Relaxed structures from a DFT study of Ni on Ga's site at the As core of the Frank partial of vacancy type in GaAs (F-43m)

They can include metastable forms and reference structures, such as a clean host or a free molecule. Learned potentials proposed many of the starting structures, and made any amorphous part.

The defect in the dipole's cell (As308Ga307Ni, charge +2, net moment 1 μB), relaxed in r2SCAN:
616
Lattice="21.3215 -21.2769 -1.8854 20.0624 21.2769 1.9412 0 0 16.0337" pbc="T T T"
As 23.961 -11.869 0.048
Ga 26.279 -11.042 0.027
As 26.286 -8.586 0.03
Ga 28.533 -7.625 -0.005
As 33.076 -7.491 0.033
Ga 7.865 -6.615 0.045
Ga 35.27 -6.271 0.05
As 28.514 -5.217 0.015
Ga 24.013 -4.541 0.039
As 7.905 -4.134 0.037
Ga 30.557 -3.891 0.026
As 35.276 -3.742 0.047
Ga 10.268 -3.599 -0.029
Ga 3.343 -2.945 0.032
As 24.104 -2.107 0.041
Ga 29.55 -1.704 0.031
Ga 26.374 -1.231 0.017
As 3.489 -0.461 0.046
As 37.704 -0.352 0.047
As 19.103 -18.334 0.09
Ga 21.489 -17.57 0.095
As 21.577 -15.108 0.072
Ga 23.932 -14.331 0.061
Ga 16.942 -14.088 0.075
As 16.996 -11.618 0.07
Ga 19.343 -10.937 0.064
Ga 12.43 -10.386 0.077
As 19.375 -8.485 0.065
As 12.441 -7.922 0.091
Ga 21.7 -7.746 0.052
Ga 14.8 -7.339 0.075
As 21.709 -5.3 0.056
As 14.824 -4.881 0.089
Ga 17.185 -4.302 0.081
Ga 37.632 -2.849 0.053
As 17.234 -1.879 0.11
Ga 19.559 -1.153 0.082
Ga 12.584 -0.612 0.137
Ga 15.008 2.174 0.301
As 12.687 1.786 1.293
As 11.806 4.044 1.909
As 7.333 6.175 1.941
Ga 9.534 7.368 1.892
As 14.018 7.609 1.932
As 9.588 9.884 1.909
As 16.287 11.009 1.946
Ga 11.686 11.288 1.925
Ga 27.454 -14.287 2.049
As 27.468 -11.787 2.036
Ga 29.683 -10.634 1.977
As 29.76 -8.172 2.01
Ga 25.148 -7.765 2.038
Ga 31.89 -6.791 2.024
As 25.151 -5.315 2.042
Ga 27.414 -4.397 2.023
As 31.888 -4.281 2.032
As 4.511 -3.806 2.033
Ga 6.897 -3.114 2.045
Ga 34.052 -2.934 2.041
As 27.733 -1.965 2.026
As 34.063 -0.304 2.038
Ga 4.804 0.342 2.024
Ga 38.943 0.463 2.048
Ga 31.874 0.996 2.028
As 22.997 1.186 2.045
Ga 25.309 1.956 2.031
As 4.975 2.833 2.007
As 32.156 3.481 2.019
Ga 34.54 4.038 2.021
As 25.31 4.364 2.023
Ga 27.655 4.936 2.019
Ga 14.018 5.212 2.021
Ga 20.838 5.323 2.036
As 34.65 6.528 2.011
As 27.73 7.371 2.003
As 20.864 7.759 1.982
Ga 30.108 7.875 2.006
Ga 23.179 8.496 1.991
Ga 16.286 8.565 1.962
As 30.126 10.336 1.998
As 23.196 10.939 1.978
Ga 25.536 11.622 1.986
Ga 18.6 11.863 1.962
As 25.565 14.072 1.977
As 18.627 14.32 1.952
Ga 20.969 15.109 1.965
As 21.036 17.57 1.957
As 22.686 -18.396 2.103
Ga 17.932 -17.481 2.092
As 25.114 -15.139 2.069
As 18.056 -15 2.079
Ga 20.415 -14.267 2.076
As 20.472 -11.803 2.067
As 13.544 -11.321 2.069
Ga 22.807 -11.037 2.055
Ga 15.893 -10.696 2.072
As 22.837 -8.579 2.054
As 15.916 -8.236 2.075
Ga 18.267 -7.607 2.07
As 8.963 -7.541 2.053
Ga 11.312 -6.939 2.065
As 18.292 -5.167 2.078
As 11.317 -4.436 2.074
Ga 20.611 -4.443 2.063
Ga 13.705 -4.01 2.093
As 20.688 -2.005 2.07
Ga 23.002 -1.242 2.051
Ga 16.095 -1.032 2.108
As 7.186 -0.582 2.054
Ga 18.56 2.127 2.087
Ga 7.384 3.638 2.07
As 18.54 4.551 2.064
As 13.668 -1.548 2.159
As 16.289 1.353 2.165
As 12.672 1.785 3.796
As 10.807 6.587 3.836
Ga 12.808 8.152 3.942
As 12.873 10.628 3.929
Ga 15.105 11.746 3.949
As 15.138 14.232 3.94
As 17.494 17.599 3.945
As 19.961 20.884 3.947
Ga 26.266 -11.035 4.04
As 26.279 -8.578 4.045
As 12.445 -7.917 4.044
Ga 28.518 -7.6 4.018
As 33.07 -7.46 4.032
Ga 35.272 -6.257 4.049
As 28.504 -5.199 4.034
Ga 24.016 -4.541 4.05
Ga 30.556 -3.888 4.037
As 35.277 -3.733 4.044
Ga 3.349 -2.937 4.027
Ga 29.551 -1.701 4.015
Ga 26.379 -1.232 4.044
As 3.495 -0.454 4
Ga 1.153 0.41 3.992
As 30.535 0.5 4.037
Ga 35.355 0.52 4.034
As 26.405 1.15 4.046
As 8.773 2.834 4.016
As 35.614 3.053 4.03
Ga 3.761 3.662 3.998
As 28.74 4.123 4.042
As 21.929 4.464 4.039
Ga 31.127 4.486 4.036
Ga 24.238 5.203 4.043
As 31.212 6.947 4.016
Ga 33.575 7.492 4.017
As 24.282 7.634 3.999
As 17.464 7.806 3.963
Ga 26.622 8.291 3.986
Ga 19.763 8.607 3.981
As 26.648 10.728 3.985
As 19.759 11.052 3.968
Ga 29.022 11.268 3.998
Ga 22.087 11.816 3.978
As 22.126 14.273 3.969
Ga 24.479 14.993 3.982
Ga 17.456 15.128 3.953
Ga 19.862 18.406 3.955
As 19.103 -18.334 4.099
Ga 21.49 -17.574 4.102
As 21.571 -15.11 4.083
Ga 23.924 -14.333 4.07
Ga 16.937 -14.093 4.08
As 23.953 -11.87 4.061
As 16.993 -11.623 4.073
Ga 19.34 -10.938 4.071
Ga 12.436 -10.379 4.058
As 19.375 -8.487 4.071
Ga 21.699 -7.747 4.06
Ga 14.804 -7.339 4.078
Ga 7.858 -6.624 4.057
As 21.711 -5.301 4.064
As 14.829 -4.883 4.092
Ga 17.191 -4.309 4.086
As 7.898 -4.146 4.057
Ga 37.633 -2.844 4.059
As 24.11 -2.107 4.055
As 17.243 -1.887 4.088
Ga 19.567 -1.154 4.067
As 37.704 -0.347 4.05
Ga 8.315 0.299 4.146
As 19.589 1.276 4.107
Ga 21.889 2.03 4.057
Ga 15.076 2.152 4.105
Ni 11.106 4.06 4.137
As 15.114 4.546 4.091
Ga 17.403 5.383 4.056
Ga 10.258 -3.616 4.178
Ga 12.646 -0.639 4.247
As 10.32 -1.191 4.832
Ga 28.618 1.832 4.799
Ga 9.521 7.476 5.724
As 9.556 9.964 5.847
As 7.363 6.192 5.926
As 14.121 7.635 5.921
Ga 11.678 11.331 5.902
Ga 27.464 -14.3 6.035
As 27.469 -11.797 6.039
Ga 29.685 -10.648 5.973
As 29.762 -8.182 6.016
Ga 31.888 -6.787 6.036
Ga 27.415 -4.391 6.046
As 31.886 -4.274 6.045
As 4.466 -3.834 6.036
Ga 6.828 -3.143 6.041
As 27.752 -1.962 6.047
As 6.924 -0.606 6.018
As 34.124 -0.335 6.046
Ga 4.664 0.365 6.024
Ga 31.934 0.874 6.038
Ga 25.239 1.915 6.044
As 5 2.843 5.996
As 32.153 3.417 6.028
Ga 7.457 3.642 5.95
Ga 34.524 4.029 6.032
As 25.352 4.346 6.029
Ga 27.681 5.07 6.024
Ga 20.821 5.313 6.037
As 34.645 6.52 6.024
As 27.715 7.469 6.01
As 20.865 7.752 5.993
Ga 30.111 7.895 6.013
Ga 23.18 8.495 6
Ga 16.359 8.595 5.968
As 30.133 10.351 6.006
As 23.193 10.936 5.986
As 16.314 11.032 5.955
Ga 25.537 11.599 5.994
Ga 18.621 11.879 5.97
As 25.563 14.055 5.988
As 18.637 14.332 5.96
Ga 20.978 15.117 5.969
As 21.043 17.577 5.959
As 22.694 -18.397 6.107
Ga 17.927 -17.479 6.098
As 25.12 -15.141 6.074
As 18.051 -14.997 6.088
Ga 20.409 -14.265 6.083
As 20.468 -11.801 6.077
As 13.533 -11.301 6.077
Ga 22.801 -11.033 6.064
Ga 15.891 -10.709 6.076
As 22.834 -8.575 6.065
As 15.915 -8.257 6.073
Ga 25.144 -7.758 6.051
As 8.967 -7.561 6.06
Ga 18.264 -7.618 6.077
Ga 11.351 -7.083 6.075
As 25.151 -5.309 6.055
As 18.29 -5.181 6.084
As 11.401 -4.651 6.079
Ga 20.607 -4.453 6.071
Ga 13.733 -4.001 6.107
Ga 34.068 -2.95 6.051
As 20.667 -2.017 6.075
Ga 22.984 -1.254 6.06
Ga 16.209 -1.03 6.119
Ga 38.951 0.461 6.057
As 22.958 1.173 6.06
Ga 18.44 2.13 6.098
As 18.511 4.554 6.059
Ga 13.978 5.247 6.136
As 13.852 -1.547 6.163
As 16.11 1.375 6.164
As 11.565 4.675 6.481
Ga 28.619 1.834 7.273
As 10.313 -1.213 7.355
As 10.877 6.863 7.625
Ga 12.922 8.288 7.883
As 12.893 10.717 7.91
Ga 15.134 11.789 7.95
As 15.147 14.264 7.945
Ga 26.268 -11.034 8.041
Ga 28.529 -7.618 8.033
As 33.071 -7.472 8.039
As 28.512 -5.212 8.047
As 7.888 -4.162 8.041
Ga 10.253 -3.645 7.987
Ga 3.345 -2.949 8.04
Ga 26.377 -1.231 8.044
As 3.49 -0.463 8.045
Ga 8.23 0.129 7.976
Ga 1.152 0.408 8.028
As 30.534 0.499 8.037
As 26.409 1.151 8.04
As 8.547 2.65 8.046
As 35.612 3.051 8.037
Ga 3.775 3.66 7.988
As 28.74 4.13 8.011
As 21.929 4.461 8.035
Ga 31.128 4.487 8.017
Ga 24.237 5.201 8.012
As 31.21 6.948 8.017
Ga 33.57 7.506 8.023
As 24.275 7.63 8.011
As 17.469 7.796 7.988
Ga 26.616 8.282 8.031
Ga 19.765 8.599 7.996
As 26.639 10.716 8.01
As 19.757 11.045 7.978
Ga 29.01 11.257 8.009
Ga 22.082 11.805 7.989
As 22.112 14.26 7.977
Ga 24.46 14.971 7.985
Ga 17.469 15.144 7.96
As 17.502 17.612 7.952
Ga 19.874 18.415 7.961
As 19.987 20.891 7.952
As 19.098 -18.334 8.102
Ga 21.482 -17.571 8.1
As 21.569 -15.108 8.086
Ga 23.921 -14.328 8.071
Ga 16.939 -14.086 8.092
As 23.954 -11.867 8.066
As 16.993 -11.616 8.087
Ga 19.34 -10.937 8.083
Ga 12.426 -10.393 8.094
As 26.281 -8.579 8.051
As 19.373 -8.485 8.084
As 12.439 -7.934 8.106
Ga 21.698 -7.746 8.073
Ga 14.806 -7.379 8.079
Ga 7.852 -6.634 8.056
Ga 35.272 -6.261 8.064
As 21.709 -5.3 8.077
As 14.841 -4.942 8.083
Ga 24.013 -4.54 8.063
Ga 17.192 -4.328 8.093
Ga 30.557 -3.892 8.056
As 35.277 -3.736 8.063
Ga 37.634 -2.845 8.069
As 24.107 -2.106 8.063
As 17.258 -1.909 8.121
Ga 29.552 -1.703 8.05
Ga 19.575 -1.166 8.095
Ga 12.618 -0.724 8.123
As 37.703 -0.349 8.062
Ga 35.354 0.517 8.06
As 19.59 1.265 8.071
Ga 21.888 2.027 8.065
As 15.121 4.538 8.137
Ga 17.418 5.369 8.072
Ga 15.04 2.154 8.232
Ga 10.914 3.406 8.467
As 12.676 1.627 8.902
Ga 9.527 7.376 9.716
As 9.583 9.898 9.809
As 7.36 6.127 9.907
As 14.096 7.675 9.924
Ga 11.685 11.313 9.91
Ga 27.465 -14.298 10.019
As 27.477 -11.804 10.032
Ga 29.72 -10.712 9.971
As 29.782 -8.232 10.019
Ga 31.894 -6.81 10.047
As 4.483 -3.839 10.047
Ga 4.779 0.311 10.036
Ga 31.873 0.995 10.047
As 4.962 2.809 10.015
As 32.155 3.48 10.038
Ga 7.369 3.564 10.022
Ga 34.538 4.038 10.039
As 25.31 4.364 10.035
Ga 27.655 4.934 10.034
Ga 20.843 5.316 10.039
As 34.647 6.528 10.029
As 27.726 7.368 10.021
As 20.858 7.752 10.013
Ga 30.104 7.872 10.023
Ga 23.173 8.489 10.014
Ga 16.348 8.599 9.981
As 30.121 10.331 10.015
As 23.189 10.931 9.998
As 16.311 11.037 9.962
Ga 25.527 11.61 10.004
Ga 18.619 11.877 9.979
As 25.554 14.057 9.993
As 18.635 14.331 9.969
Ga 20.975 15.113 9.98
As 21.039 17.573 9.971
As 22.663 -18.402 10.108
Ga 17.932 -17.48 10.108
As 25.117 -15.144 10.064
As 18.054 -14.998 10.097
Ga 20.414 -14.267 10.094
As 20.471 -11.803 10.087
As 13.542 -11.322 10.088
Ga 22.807 -11.037 10.075
Ga 15.892 -10.7 10.094
As 22.835 -8.579 10.075
As 15.913 -8.244 10.099
Ga 25.147 -7.765 10.061
As 8.949 -7.556 10.069
Ga 18.263 -7.613 10.091
Ga 11.298 -6.962 10.083
As 25.151 -5.315 10.066
As 18.29 -5.174 10.101
As 11.309 -4.473 10.091
Ga 20.608 -4.446 10.084
Ga 27.417 -4.404 10.057
As 31.893 -4.297 10.055
Ga 13.717 -4.123 10.091
Ga 6.866 -3.189 10.059
Ga 34.052 -2.94 10.062
As 20.689 -2.009 10.092
As 27.732 -1.971 10.058
As 13.703 -1.718 10.11
Ga 23.001 -1.243 10.072
Ga 16.09 -1.082 10.102
As 7.125 -0.687 10.059
As 34.062 -0.307 10.056
Ga 38.941 0.462 10.064
As 22.997 1.184 10.072
As 16.263 1.311 10.127
Ga 25.309 1.956 10.054
Ga 18.539 2.109 10.086
As 18.549 4.535 10.057
Ga 13.996 5.29 10.152
As 11.579 4.75 10.582
As 12.723 1.54 11.379
As 10.831 6.873 11.687
Ga 12.895 8.275 11.91
As 12.885 10.704 11.931
Ga 28.548 -7.649 12.039
Ga 3.334 -2.96 12.043
Ga 29.551 -1.711 12.035
As 3.474 -0.477 12.012
Ga 1.14 0.402 12.008
Ga 15.052 2.138 12.045
As 35.614 3.052 12.047
Ga 3.723 3.659 11.99
As 21.932 4.459 12.046
As 31.21 6.945 12.033
Ga 33.573 7.491 12.036
As 24.277 7.629 12.02
As 17.446 7.792 12.003
Ga 26.616 8.284 12.005
Ga 19.747 8.598 12.015
As 26.64 10.718 12.003
As 19.748 11.042 11.991
Ga 29.013 11.258 12.015
Ga 15.128 11.774 11.963
Ga 22.075 11.802 11.999
As 15.143 14.249 11.957
As 22.111 14.257 11.988
Ga 24.462 14.968 11.998
Ga 17.462 15.134 11.97
As 17.496 17.602 11.962
Ga 19.863 18.405 11.97
As 19.959 20.883 11.957
As 19.102 -18.336 12.116
Ga 21.488 -17.574 12.12
As 21.58 -15.111 12.096
Ga 23.937 -14.336 12.081
Ga 16.938 -14.092 12.101
As 23.967 -11.874 12.074
As 16.992 -11.621 12.098
Ga 26.287 -11.048 12.052
Ga 19.339 -10.939 12.092
Ga 12.433 -10.38 12.078
As 26.291 -8.591 12.058
As 19.372 -8.486 12.094
As 12.442 -7.921 12.066
Ga 21.696 -7.747 12.081
As 33.071 -7.487 12.056
Ga 14.803 -7.349 12.112
Ga 7.853 -6.634 12.078
Ga 35.269 -6.269 12.072
As 21.706 -5.301 12.087
As 28.523 -5.237 12.052
As 14.825 -4.901 12.129
Ga 24.01 -4.542 12.07
Ga 17.182 -4.313 12.105
As 7.889 -4.161 12.085
Ga 30.559 -3.899 12.058
As 35.276 -3.741 12.064
Ga 37.633 -2.848 12.077
As 24.102 -2.108 12.077
As 17.233 -1.89 12.103
Ga 19.557 -1.156 12.084
Ga 26.372 -1.233 12.064
Ga 12.678 -0.772 12.138
As 37.704 -0.35 12.068
As 30.534 0.493 12.055
Ga 35.354 0.517 12.052
As 26.403 1.149 12.067
As 19.554 1.274 12.122
Ga 21.864 2.027 12.073
As 8.534 2.614 12.063
As 28.737 4.12 12.059
As 15.192 4.522 12.089
Ga 31.124 4.485 12.054
Ga 24.239 5.198 12.055
Ga 17.458 5.367 12.06
Ga 10.252 -3.63 12.194
Ga 8.216 0.116 12.156
Ga 10.998 3.108 12.267
As 10.33 -1.197 12.825
Ga 28.619 1.828 12.816
Ga 9.514 7.322 13.822
As 9.6 9.848 13.839
As 7.314 6.145 13.906
As 13.984 7.499 13.941
Ga 11.687 11.294 13.94
Ga 29.744 -10.748 14.014
As 29.792 -8.255 14.037
Ga 27.419 -4.402 14.049
Ga 4.631 0.34 14.038
As 4.901 2.822 13.998
As 32.153 3.416 14.045
Ga 7.291 3.607 14
Ga 34.525 4.028 14.05
As 25.346 4.346 14.047
Ga 27.677 5.066 14.042
As 34.645 6.52 14.042
As 27.715 7.465 14.027
As 20.859 7.745 14.018
Ga 30.109 7.893 14.031
Ga 16.245 8.512 13.994
Ga 23.174 8.491 14.021
As 30.13 10.349 14.024
As 23.189 10.931 14.006
As 16.273 10.973 13.974
Ga 25.533 11.593 14.013
Ga 18.585 11.845 13.989
As 25.556 14.047 14.006
As 18.618 14.307 13.978
Ga 20.96 15.098 13.987
As 21.027 17.561 13.977
As 22.683 -18.399 14.13
Ga 17.932 -17.48 14.117
As 25.125 -15.143 14.09
As 18.057 -14.998 14.105
Ga 20.417 -14.267 14.1
Ga 27.475 -14.306 14.067
As 20.474 -11.803 14.093
As 27.487 -11.812 14.054
As 13.533 -11.3 14.095
Ga 22.81 -11.038 14.079
Ga 15.889 -10.704 14.103
As 22.838 -8.58 14.08
As 15.911 -8.248 14.109
Ga 25.15 -7.767 14.063
As 8.97 -7.556 14.082
Ga 18.26 -7.611 14.099
Ga 11.352 -7.075 14.095
Ga 31.894 -6.814 14.061
As 25.153 -5.316 14.068
As 18.281 -5.172 14.108
As 11.398 -4.637 14.104
Ga 20.599 -4.447 14.091
As 31.893 -4.296 14.062
Ga 13.723 -3.964 14.132
As 4.454 -3.842 14.058
Ga 6.815 -3.16 14.077
Ga 34.068 -2.958 14.07
As 20.653 -2.012 14.097
As 27.749 -1.969 14.054
Ga 22.972 -1.252 14.078
Ga 16.194 -1.012 14.125
As 6.893 -0.63 14.088
As 34.124 -0.339 14.064
Ga 38.95 0.459 14.075
Ga 31.934 0.873 14.055
As 22.944 1.175 14.073
Ga 25.228 1.916 14.058
Ga 18.381 2.125 14.111
As 18.548 4.544 14.067
Ga 13.903 5.051 14.072
Ga 20.845 5.305 14.051
As 13.825 -1.488 14.181
As 16.026 1.387 14.18
As 12.176 3.31 14.351
Ga 28.618 1.833 15.289
As 10.314 -1.139 15.356
Ga 10.58 4.294 15.84
As 10.677 6.785 15.858
Ga 12.81 8.159 15.934
As 12.863 10.627 15.95
Ga 8.258 0.249 15.971
As 26.405 1.151 16.049
As 8.485 2.843 16.02
Ga 3.756 3.661 16.026
As 28.739 4.128 16.029
Ga 31.127 4.487 16.033
Ga 24.236 5.2 16.036
As 31.211 6.948 16.034
Ga 33.57 7.506 16.04
As 24.28 7.63 16.026
As 17.437 7.791 16.003
Ga 26.62 8.283 16.047
Ga 19.739 8.599 16.01
As 26.642 10.718 16.028
As 19.745 11.041 15.996
Ga 29.013 11.26 16.028
Ga 15.097 11.745 15.969
Ga 22.073 11.801 16.006
As 15.133 14.232 15.965
As 22.104 14.254 15.996
Ga 24.453 14.965 16.003
Ga 17.454 15.126 15.978
As 17.495 17.599 15.971
Ga 19.867 18.406 15.981
As 19.983 20.885 15.972
Ga 1.149 0.406 16.051
As 30.533 0.498 16.054
Ga 35.355 0.517 16.075
As 19.565 1.278 16.083
Ga 21.871 2.03 16.077
As 35.615 3.05 16.054
As 15.201 4.543 16.074
As 21.927 4.462 16.064
Ga 17.468 5.368 16.075
